{"formula": "reduced-density amorphous InGaZnO4 (ρ = 5.24 g cm⁻³)", "case": "Zn atom (neighbours O at 1.95, 1.96, 1.99 and 2.01 Å; nearest metal In at 2.89 Å; 2.93 Å from the defect) at interstitial H (charge +1; as a hydroxyl; nearest metals Ga at 2.4 Å, Zn at 2.5 Å, In at 2.9 Å, Zn at 2.9 Å and Zn at 3.0 Å)", "xc": "r2SCAN", "remark": "not checked against measurements; a learned potential made the glass; includes a lasting rearrangement of the glass; without the cell's charged background, about 0.2 eV higher per unit of positive charge; with the core hole its sign may differ", "initial-state Zn 1s binding energy relative to the average for zinc in the defect-free film [eV]": 0.36, "initial-state Zn 1s core-level shift (CLS) from the same atom's binding energy in the pristine structure [eV]": 0.40}